Simulation summary

When FeSi3Ta4 (I4/mcm, #140) is calculated with DFT (r2SCAN), the nearest neighbours (Fe–Fe) is 2.44 Å, the nearest neighbours (Si–Si) is 2.44 Å, the nearest neighbours (Fe–Si) is 2.47 Å and the nearest neighbours (Ta–Si) is 2.60 Å.